AuPt$_{2}$Ba$_{6}$ (P$\bar{3}$1m), neutral gold on the platinum site, relative to the pure elements, supercell of 27 atoms | PET-OMat-S (machine-learned potential) | formation energy: 0.31 eV
Ru$_{6}$CaP$_{4}$ (P$\bar{6}$m2), neutral nitrogen interstitial defect, relative to the pure elements, supercell of 33 atoms | BEEF-vdW (remark: doubtful: it includes the strain energy of another functional's geometry) | formation energy: 1.95 eV
PtCuAl6 (P4/mmm), neutral Cu-on-Al antisite (site 1 of 3), 32-atom cell, from the pure elements | DFT-LDA (remark: doubtful: it includes the strain energy of another functional's geometry) | formation energy: 0.23 eV
Rb6AlSb3 (P21/m), neutral Sb vacancy (8-fold site), 40-atom cell, from the pure elements | SevenNet-l3i5 (machine-learned potential) | formation energy: 1.48 eV
W$_{3}$V$_{2}$N$_{5}$ (P$\bar{6}$m2), neutral vanadium vacancy, relative to the pure elements, supercell of 40 atoms | WC (remark: doubtful: it includes the strain energy of another functional's geometry) | formation energy: 3.58 eV
CoNi3Cu2Al6 (Amm2), neutral Al-on-Ni antisite (site 1 of 3), 24-atom cell, from the pure elements | PET-OMat-S (machine-learned potential) | formation energy: 1.85 eV
Al$_{9}$MoNbTa (Cm), neutral niobium on the aluminum site (next to 8 Al, 2 Mo and 2 Ta), relative to the pure elements, supercell of 36 atoms | HSE06 hybrid DFT (remark: doubtful: it includes the strain energy of another functional's geometry) | formation energy: 0.91 eV
Sc2In3Ga3N8 (P3m1), neutral In vacancy (site 3 of 3), 48-atom cell, from the pure elements | r2SCAN meta-GGA | formation energy: 6.51 eV